Task: estimate the SCAN result for Ti₂IrGe₂ in P4/mbm.
Answer: density of states within about 0.2 eV of the Fermi level 0.536 states/eV per atom

Q: What does MN15-L give for Ca₃RhO₆ in Fm3̄m?
A: The calculated band gap is 0.00 eV.

Q: What does DFT (PBEsol) give for Cs₂PtTe₂ in Immm?
A: The electron effective mass is 0.58 m_e.

Q: What does DFT (PBEsol) give for BePb₃S₄ in I4̄2m?
A: The lowest optical phonon at the zone centre (negative if imaginary) is -53.19 cm⁻¹.

Q: What does vdW-DF-cx give for CoPtCu₅ in Cm?
A: The density of states within about 0.2 eV of the Fermi level is 0.716 states/eV per atom, the spin polarisation near the Fermi level is -53.36 % and the largest spin moment on one atom is 1.517 μB.

Task: estimate the DFT (r2SCAN) result for Mn3FePb2F12 in C2.
Answer: mean distance from the Pb site to its 6 nearest neighbours 2.481 Å

Task: estimate the MACE-MPA-0 (machine-learned potential) result for K₃CeSb₂S₈ in P2₁/c.
Answer: formation energy -0.90 eV/atom

Task: estimate the r²SCAN+D3(BJ) result for V₂Sn₃S₃Se₇ in P3m1 (lattice parameters set to V₂Pt₃S₃Se₇ values).
Answer: calculated band gap 0.00 eV

Q: What does DFT (r2SCAN) give for Si₇C in Pm (+1% equibiaxial strain in (100))?
A: The lattice constant a is 6.019 Å, the lattice constant b is 3.658 Å, the lattice constant c is 6.396 Å, the density is 2.460 g/cm³, the mean distance to the nearest neighbour is 2.146 Å and the shortest distance from Si to its first shell of neighbours is 1.947 Å.

Q: What does DFT (LDA) give for face-centered cubic Rn?
A: The calculated band gap is 4.37 eV.

Task: estimate the DFT (r2SCAN) result for Pr₂Zr₂O₅S₂ in I4/mmm (remark: doubtful: it includes the strain energy of another functional's geometry).
Answer: formation energy -3.46 eV/atom

Q: What does LDA+SOC give for PtRu in R3̄m?
A: The calculated band gap is 0.00 eV.